Computed values

When tetragonal ZnMnGa4S8 (space group P-4) is calculated with harmonic phonons (r2SCAN+rVV10, with PBEsol+U's Born charges), the lowest Γ-point optical phonon frequency (r2SCAN, negative if imaginary) is 80 1/cm, the max. phonon frequency at q = 0 (r2SCAN, without NAC) is 384 1/cm, the minimum r2SCAN phonon frequency at cell-doubling zone-boundary points (negative if imaginary) is 48 1/cm, the largest imaginary phonon frequency (r2SCAN, given as negative, 0 if none) is 0 1/cm, the highest lattice vibrational frequency from the r2SCAN meta-GGA is 391 1/cm and the mean phonon wavenumber at the r²SCAN level is 228 1/cm.